Calculated properties

gas-phase reaction WCl5 + Si(OCH3)(OSiH3)3 → W(OSi(OSiH3)3)Cl4 + CH3Cl, second reactant: a molecular model of a methoxy group; surface modeled: silica by transition-state theory with Eckart tunneling on ωB97M-V//ωB97X-D3(BJ) (remark: not checked against measurements; strong spin-orbit coupling is left out) -> log10 of the rate constant in cm³ molecule⁻¹ s⁻¹ (100 °C, high-pressure limit) -31.4, log10 of the rate constant in cm³ molecule⁻¹ s⁻¹ (200 °C, high-pressure limit) -28.2, log10 of the rate constant in cm³ molecule⁻¹ s⁻¹ (300 °C, high-pressure limit) -26.0, log10 of the rate constant in cm³ molecule⁻¹ s⁻¹ (400 °C, high-pressure limit) -24.4
Al2O3 (R-3c, No. 167), corundum lattice, compressive loading in the [10-10] direction, remaining stresses relaxed to zero by r²SCAN -> lowest phonon frequency (over a small supercell's wavevectors without the translations, negative if imaginary, at 16% compressive strain) 5.28 THz, lowest phonon frequency (over a small supercell's wavevectors without the translations, negative if imaginary, at 18% compressive strain) 4.84 THz
α-quartz SiO2 (P3221, No. 154), C dopant on a Si site by r2SCAN with HSE06 band edges + a polaron self-interaction correction (remark: the host's gap may be too narrow) -> transition level above valence band (+1/0) 2.02 eV, transition level below conduction band (+1/0) 5.78 eV
bare Cu(111) slab, reaction SiH3(NiPr2) → SiH2(NiPr2)* + H* (SiH3(NiPr2) = (diisopropylamino)silane) at a full inhibitor layer of butanethiol (bound by BuSH → C4H9S* + ½ H2; 6.1 per nm²), less one molecule per cell,, in-plane cell area 1.48 nm² by rev-vdW-DF2//r2SCAN+rVV10 (remark: not checked against measurements) -> transition-state energy (relative to the separated reactants) 1.87 eV, activation barrier (from the adsorbed state) 2.34 eV, reaction energy (from the separated reactants to the adsorbed products) 1.41 eV
amorphous In-Ga-Zn oxide (In:Ga:Zn = 1:3:2), Ga atom (bonded to 5 O; 3.86 Å from the defect) at an O vacancy (charge +2; the missing O was bonded to 1 In, 1 Ga and 1 Zn; nearest metals Zn at 2.4 Å, In at 2.5 Å, Ga at 2.8 Å, Zn at 3.1 Å and Zn at 3.3 Å) by HSE06 on r2SCAN geometries (remark: such values missed their lab check; a learned potential made the glass) -> quadrupole coupling C_Q of ⁷¹Ga 31.2 MHz
substrate-free HfO2 film 6 cation layers thick, cut parallel to the (100) plane of the antipolar Pbca crystal, Miller indices referred to a 10.0 × 5.2 × 5.0 Å cell, 1 H2O adsorbed per 26 Å² surface cell on each side by r2SCAN+rVV10 (remark: not checked against measurements; sensitive to the arrangement of H; the k-mesh can miss a band edge) -> electron affinity (from the bulk band edge, mean of both faces) 2.15 eV
gas-phase ion-pair formation e⁻ + InMe2(O2CH) → InMe2⁺ + O2CH⁻ + e⁻ by r2SCAN-D4//ωB97X-D3(BJ) (remark: not checked against measurements) -> thermochemical threshold energy at 0 K 7.06 eV
AlTi2C (P63/mmc, No. 194), Mo interstitial by r²SCAN -> magnetic moment of Mo 0.0 μB, relaxation volume 11.2 Å³, shortest Mo-Al distance 2.43 Å, shortest Mo-Ti distance 2.61 Å
the aqueous conversion of [Ag(C2H7NO)(H2O)]⁺ (distorted T-shaped, singlet, ligand bound by 1 alcohol OH and 1 amine N, protonated at coordinated alcohol O) to [Ag(C2H7NO)(H2O)2]⁺ (T-shaped, singlet, ligand bound by 1 amine N, protonated at alcohol O), balanced by liquid water; ligand, in any protonation state: ethanolamine by ωB97M-V/SMD//B3LYP-D4 with no outer waters (remark: not checked against measurements) -> standard Gibbs energy change at 25 °C 9.5 kJ/mol
c-Si, substitutional Zr impurity, charge state 0, optimized geometry with off-center Zr, 1E20 defects/cc by r2SCAN + T-matrix and Boltzmann transport (remark: this method missed its lab check) -> lattice thermal conductivity at 300 K (free paths limited by boundaries to 20 nm) 11.6 W/(m K), lattice thermal conductivity at 300 K (free paths limited by boundaries to 100 nm) 19.6 W/(m K), lattice thermal conductivity at 300 K (free paths limited by boundaries to 1000 nm) 29.1 W/(m K)
a shorted capacitor of polar (Pca21) ZrO2 (001) between Zr-ended ZrN(111) electrodes, 8 cation planes thick, rock-salt ZrN strained to fit the film, abrupt single-domain model, polarization counted from cubic fluorite, planes counted from the interface that the polarization points away from by r2SCAN+rVV10 (remark: not checked against measurements; the electrode is strained by up to 6.2%) -> density of states at the Fermi level in cation plane 7 0.29 per eV per cation, density of states at the Fermi level in cation plane 8 0.43 per eV per cation
HNMe2 adsorbed on bare AlN(10-10), molecularly adsorbed at 1.08 per nm² by r2SCAN+rVV10 (remark: not checked against measurements) -> adsorption energy (negative if bound) -2.27 eV
interstitial H in amorphous Ga-Zn oxide (Ga:Zn = 5:1), mean over samples by HSE06 + transition-state theory with r2SCAN prefactors (remark: a learned potential made the glass; the activation energy is too high, to judge by measurements) -> activation energy of the defect's diffusivity (charge +1, 100 to 400 °C) 1.34 eV
[Zn(C6H4O2)(OH)(H2O)]⁻ anion in water, tetrahedral, singlet, ligand bound by 2 phenolic O; ligand, in any protonation state: catecholate by B3LYP-D4/C-PCM with 12 explicit outer waters -> mean bond length from Zn to the ligand's phenolic O 1.998 Å, mean bond length from Zn to hydroxide 1.924 Å, mean bond length from Zn to water 2.050 Å, number of hydrogen bonds donated to the outer waters 3, number of hydrogen bonds accepted from the outer waters 7
zinc-blende ZnS, pair made of a H interstitial and a H interstitial, charge-state-specific ground-state geometry by DD-r2SCAN (remark: the pair may not be bound; not checked against measurements) -> transition level above valence band (+2/0) 0.88 eV, pressure coefficient of the transition level's height above the valence band (+2/0) -67 meV/GPa, pressure coefficient of the transition level's depth below the conduction band (+2/0) 129 meV/GPa
dissociation of adsorbed CH3CH2I into adsorbed CH2CH2I and H on Ru(0001) at an EtCp precoverage of 1.9 nm⁻², slab cell with a surface area of 1.59 nm² by rev-vdW-DF2 (remark: this method missed its lab check on clean surfaces' barriers; any barrier to entering the layer is left out; the saddle is mainly another motion than the bond's breaking; a reactant or product has no intact minimum; further bonds break past the saddle) -> energy of the transition state relative to the gas-phase reactant -1.16 eV